We ran rev-vdW-DF2//r2SCAN+rVV10 on the reaction Ge (second layer) + Si (top layer) → Ge (top layer) + Si (second layer) (direct exchange between the top two layers; the two bonded atoms swap places directly, with no adatom or vacancy to help) on H-covered Si(001)-2×1 (2.36 nm² cell) (remark: not checked against measurements; a bare dimer is flat rather than buckled in some state) and found that its energy of reaction is 0.10 eV. When the dissociation of adsorbed CH3N(CH3)CH2C(CH3)O into adsorbed CH3N(CH3)CH2C(CH2)O and H on Cu(111) is calculated with rev-vdW-DF2 (remark: not checked against measurements), the reaction energy for separately adsorbed reactants and products is 0.19 eV. We ran optB88-vdW//rev-vdW-DF2 on N2* → 2 N* on Mo(110) (remark: not checked against measurements) and found that its reaction energy for separately adsorbed reactants and products is -2.07 eV. When the dissociation of adsorbed HCOO into adsorbed HCO and O on Rh(211) is calculated with r2SCAN+rVV10//rev-vdW-DF2 (remark: not checked against measurements; the slab's lower magnetic state isn't used), the reaction energy for separately adsorbed reactants and products is 0.30 eV. We ran r2SCAN+rVV10//rev-vdW-DF2 on the dissociation of adsorbed BHBr2 into adsorbed BHBr and Br on W(110) (remark: not checked against measurements) and found that its reaction energy for separately adsorbed reactants and products is -1.25 eV. When the reaction B-C + H2 → B-H + H-C of one molecule with one B-C bond in amorphous SiBCN with 8% H (modelled as Si28B24N54C8H10) (at one 1.42 Å bond picked for a low product, with the attacked B bonded to 1 N and 1 C, and the leaving C to 1 B and 2 Si at angles of 117° and 125° to the bond) is calculated with r2SCAN+rVV10 (remark: this method missed its lab check on reaction energies; the glass is a bond-switching model; other bonds change too; this glass's gap and easiest reactions may be those of defects; the attacked bond doesn't fully break), the overall reaction energy from the free gas molecule and guest-free glass to the product (negative if downhill) is -1.26 eV. We ran RPBE//rev-vdW-DF2 on the reaction Ru(Cp)* + O* → Ru* + cyclo[CH(O)CHCHCHCH]* on Ru(10-15) (remark: this method puts whole depositions too far uphill) and found that its reaction energy for separately adsorbed reactants and products is 1.80 eV. We ran rev-vdW-DF2 on SiBr3I* → SiBr2I* + Br* on the Si-terminated C54-TiSi2(111) surface (remark: not checked against measurements) and found that its reaction energy for separately adsorbed reactants and products is -1.14 eV. We ran rev-vdW-DF2 on the reaction Mo(N(CH3)2)2(NH3)* → Mo(N(CH3)2)2* + NH3* on Mo/N-terminated β-Mo2N(001) (remark: this method puts whole depositions too far uphill; the program warned about an electronic state) and found that its reaction energy for separately adsorbed reactants and products is -0.11 eV. When the reaction Ir(CH3NC(CH2)NCH3)* → Ir* + CH3NC(CH2)NCH3* on Si-terminated IrSi(011) (axes b < a < c) is calculated with optB88-vdW//rev-vdW-DF2 (remark: this method puts whole depositions too far uphill), the reaction energy for separately adsorbed reactants and products is 0.77 eV. When the H-elimination step cyclo[CH2CH2CH2CH2CH2CH2CHCH]* → cyclo[CH2CH2CH2CHCH2CH2CHCH]* + H* on an Ir(111) slab is calculated with optB88-vdW//rev-vdW-DF2 (remark: not checked against measurements), the reaction energy for separately adsorbed reactants and products is 0.10 eV. When the reaction CHNH2* → CHNH* + H* on Al/Ir-terminated IrAl(110) is calculated with optB88-vdW//rev-vdW-DF2 (remark: not checked against measurements), the reaction energy for separately adsorbed reactants and products is -0.18 eV.